W (Im3̄m), tensile axis ∥ [100], all other σij = 0 by DFT (r2SCAN) => shortest W-W distance (among the unstrained crystal's neighbours, at the highest stress) 2.81 Å, longest W-W distance (among the unstrained crystal's neighbours, at the highest stress) 3.64 Å